DFT results

Q: What does r2SCAN+rVV10 give for Fr₂Rb₃H₅ (C2/m)?
A: The effective mass of electrons in the [101̄] direction is 0.47 m_e, the electron effective mass along b is 0.49 m_e and the electron effective mass at 22° from c* is 0.51 m_e.

Task: estimate the r2SCAN result for Ca2Cu3O5 (Cmmm).
Answer: conduction-band effective mass along a 1.1 m_e, electron effective mass along b 5.4 m_e and effective electron mass in the c direction 11 m_e

Q: What does r2SCAN give for Rb₄IrO₄ (C2/m)?
A: The electron effective mass at 8° from the c axis is 5.6 m_e, the electron effective mass at 8° from the normal to the bc plane is 17 m_e and the electron effective mass along b is 32 m_e.

Task: estimate the r2SCAN+rVV10 result for ScSBr (Pmmn).
Answer: conduction-band effective mass along a 1.4 m_e, electron effective mass along b 1.5 m_e and effective electron mass in the c direction 3.6 m_e

Task: estimate the r2SCAN+rVV10 result for CsAu₃S₂ (P3̄m1).
Answer: electron effective mass in the ab plane 0.35 m_e and effective electron mass in the c direction 0.43 m_e

Task: estimate the r2SCAN result for calcium disulfate (P1̄).
Answer: m_e* at 12° from [110] 0.54 m_e, electron effective mass at 16° from c* 0.75 m_e and effective electron mass at 21° to the a direction 0.80 m_e

Q: What does r2SCAN give for Rb₂Sr₂WO₆ (C2/m)?
A: The m_e* at 5° from [101] is 0.77 m_e, the electron effective mass along b is 1.3 m_e and the m_e* at 11° from [101̄] is 1.4 m_e.

Q: What does r2SCAN give for SrCoZr₂N₄ (Cmcm)?
A: The conduction-band effective mass along a is 0.55 m_e, the electron effective mass along b is 2.7 m_e and the effective electron mass in the c direction is 5.0 m_e.

Q: What does r2SCAN+rVV10 give for C₉H₁₅NOS (P1̄)?
A: The m_e* at 27° from [11̄0] is 1.4 m_e, the m_e* at 9° from [011̄] is 2.8 m_e and the electron effective mass at 11° from the normal to the bc plane is 4.0 m_e.

Task: estimate the r2SCAN result for TaVCo₂Ge₂ (Pm).
Answer: electron effective mass at 2° from c* 0.37 m_e, electron effective mass along b 0.72 m_e and effective electron mass at 2° to the a direction 0.77 m_e

Q: What does r2SCAN+rVV10 give for Sb₂P₄O₁₃ (C2/c)?
A: The electron effective mass at 2° from the c axis is 0.88 m_e, the electron effective mass along b is 1.7 m_e and the electron effective mass at 2° from the normal to the bc plane is 13 m_e.

Q: What does r2SCAN+rVV10 give for RbCaBiCl6 (P-31c)?
A: The electron effective mass in the ab plane is 2.9 m_e and the effective electron mass in the c direction is 14 m_e.

Q: What does r2SCAN give for Na₂CuAlF₇ (Imma)?
A: The conduction-band effective mass along a is 8.3 m_e, the electron effective mass along b is 8.3 m_e and the effective electron mass in the c direction is 18 m_e.

Task: estimate the r2SCAN+U result for Li6Fe2O7 (P-1).
Answer: electron effective mass at 10° from c* 1.4 m_e, effective electron mass at 18° to the a direction 6.5 m_e and effective electron mass at 18° to the b* axis 20 m_e

Task: estimate the r2SCAN+rVV10 result for NaNpBr₄ (Imma).
Answer: electron effective mass along b 7.9 m_e

Q: What does r2SCAN give for lithium diarsenate (P1̄)?
A: The m_e* at 12° from [011] is 0.52 m_e, the effective electron mass at 14° to the a direction is 0.69 m_e and the m_e* at 16° from [011̄] is 0.71 m_e.